[r2SCAN] CaCo₂Ni₃ [#191]: net spin moment = 0.9 μB/atom
[r2SCAN] KHgAs [#129]: D_calc = 6.20 g cm⁻³, energy relative to the most stable decomposition products = 121 meV per atom, cohesive energy E_c = 1.73 eV/atom, D(E_F) = 0.171 per eV per atom